DFT results

MgAg (Pm-3m), (110) surface, 4.6 Å film by DFT-LDA (remark: doubtful) => density of states within about 0.2 eV of the Fermi energy 0.566 states/eV per atom
orthorhombic Al$_4$SnSiO$_{10}$ (Amm2) by GGA-PBEsol => polycrystalline shear wave velocity 4.755 km s⁻¹, elastic-constant Debye temperature T$_D$ 729.5 K
GaAl3As2SbP (Pm) by SevenNet-0 (machine-learned potential) => heat of formation -0.40 eV per atom
bcc iron (Im-3m) by r²SCAN => density of states within about 0.2 eV of the Fermi energy 0.735 states/eV per atom, mean magnitude of the group velocity on the Fermi surface 4.418 10⁵ m/s, electron spin polarization in an energy window around E$_F$ -67.22 %, maximum local spin moment 2.666 μ_B; vs experimental value: ordered moment = 2.2 μB (for Fe, polarized neutron diffraction)